According to rev-vdW-DF2 on r2SCAN+rVV10 geometries, the reaction Si-F + H2O → Si-OH + HF of one molecule with one Si-F bond in 7 at.% F-doped silica glass (SiOF) modeled as Si36F8O68 (for a single site chosen for its low-energy product, bond length 1.58 Å, the Si under attack bound to 1 F and 3 O and the departing F to 1 Si) (remark: barely checked against measurements; the glass is a bond-switching model; probably about 0.2 eV too low, to judge by coupled cluster on molecules) has a transition-state energy (relative to the free gas and the empty glass) of 0.95 eV and an activation barrier (from the molecule's lowest state beside the bond) of 1.48 eV.
At the rev-vdW-DF2//r2SCAN+rVV10 level, tricarbonyl(trimethylenemethane)ruthenium adsorbed on a full inhibitor layer of acetic acid (bound by AcOH + OH* → C2H3O2* + H2O; 5.4 per nm²) on amorphous Al2O3 with 7.2 OH per nm² (1.11 nm² cell) (remark: not checked against measurements; one patch of a glass that a learned potential made; the reference layer relaxed to a lower form; the slab has a lower form) shows a molecular adsorption energy (negative if bound) of -0.43 eV.
According to r2SCAN, an O atom (bonded to 1 In, 1 Ga and 1 Zn; 1.66 Å from the defect) at interstitial H (charge -1; as a hydroxyl; nearest metals In at 2.6 Å, In at 2.6 Å, Ga at 2.6 Å, In at 3.0 Å and In at 3.1 Å) in amorphous InGaZnO_x (In/Ga/Zn molar ratio 2/1/1) (remark: such values missed their lab check; a learned potential made the glass; it may ionize in a larger cell; metals trap two of the electrons, and in HSE06 such forms are almost never as stable as charge +1; includes a lasting rearrangement of the glass) has a quadrupole coupling C_Q of ¹⁷O of 1.54 MHz and a field-gradient asymmetry η of 0.41.
At the r2SCAN level, an In atom (bonded to 6 O; to 5 O without the defect; 3.79 Å from the defect) at interstitial H (charge -1; as H on metal; nearest metals Ga at 1.5 Å, Ga at 2.2 Å, Ga at 2.8 Å, Ga at 3.1 Å and Ga at 3.7 Å) in amorphous ternary oxide containing indium and gallium in a mole ratio of 1 to 2 (remark: not checked against measurements; a learned potential made the glass; usually not the lowest form at this charge; includes a lasting rearrangement of the glass; without the cell's charged background, about 0.2 eV higher per unit of positive charge; with the core hole its sign may differ) shows an initial-state In 1s binding-energy shift (relative to its element's mean in the defect-free film) of 0.01 eV and an initial-state In 1s binding-energy shift (relative to the same atom without the defect) of -0.26 eV.
At the r2SCAN level, a pair made of a substitutional B atom and interstitial F (B_Si–F_i) in Si (charge 0, C1 but nearly Cs symmetry, local vibrational mode: the highest of 4, mainly a stretch of Si-B) shows a share of the mode's kinetic energy (on the defect's B) of 0.79, a share of the mode's kinetic energy (on a Si 1.77 Å from the defect's F) of 0.16 and an angle of the motion from a ⟨111⟩ direction (for the defect's B) of 25 degrees.
According to PBE0-D3(BJ)//ωB97X-D3(BJ), e + Nb(OH)2 → OH + Nb(OH)+ + 2e (dissociative ionization, gas phase) (remark: not checked against measurements) has a thermochemical threshold energy at 0 K of 11.97 eV.
At the r2SCAN+rVV10//rev-vdW-DF2 level, the reaction Mo(Cp)* + H* → Mo* + CpH* on Si-terminated tetragonal MoSi2(112) (remark: this method puts whole depositions too far uphill) shows a reaction energy (each species adsorbed separately) of 2.23 eV.
According to HSE06, polar o-HfO2 co-doped on the cation sublattice with La (6.25%) and Mo (3.12%) (zero external stress, one Hf29La2MoO64 SQS supercell, one domain, index 1 for the long axis and 3 for the polar axis, pointing along P relative to fluorite) (remark: not checked against measurements) has a piezoelectric constant d33 of -2.1 pm/V, a piezoelectric constant d31 of -10.2 pm/V, a piezoelectric constant d32 of -1.8 pm/V, a piezoelectric constant d15 of -8.8 pm/V, a piezoelectric constant d24 of 5.1 pm/V and a piezoelectric constant d33,f of a clamped film (along c) of -4.45 pm/V.
At the r2SCAN level, a pair of substitutional fluorine (replacing copper) and interstitial hydrogen atoms in Cu [Fm-3m, No. 225] (supercell of 108 sites, d_pair = 2.40 Å, no host neighbors in common, CN(H–Cu) = 5) shows a shortest H-Cu distance of 1.78 Å.
At the r2SCAN+rVV10//rev-vdW-DF2 level, Al(CH3)Cp adsorbed on Al-terminated θ-CuAl2(001) (remark: the same calculation in rev-vdW-DF2 missed its lab check; a bond is so stretched that an adsorbate may be little more than its pieces) shows a formation energy (against Al(s), CH4(g) and H2(g)) of 6.39 eV.
At the PBEsol level, polar orthorhombic (Pca21) ZrO2 with Sm on 6.25% of the cation sites and compensating vacancies on 1.56% of the O sites (stress-free, one quasi-random Zr30Sm2O63 cell, uniform polarization reversal through the tetragonal structure) (remark: the same calculation in r2SCAN+rVV10 missed its lab check; real films switch at far lower fields) shows an intrinsic coercive field from the path's steepest slope (forward) of 7.4 MV/cm and an intrinsic coercive field from the path's steepest slope (backward) of 4.5 MV/cm.
According to r2SCAN+rVV10, the etch step *RuO2F + *F → RuO2F2(g) (the Ru is an adatom, and takes F from the terrace) on Ru(0001) bearing 4.0 terrace F per nm² (A = 1.01 nm² per surface cell) (remark: not checked against measurements; a structure isn't fully relaxed) has a reaction energy (to the adsorbed product in its lowest form found) of 0.29 eV and a desorption energy of the gaseous product (from its lowest adsorbed form found) of 5.24 eV.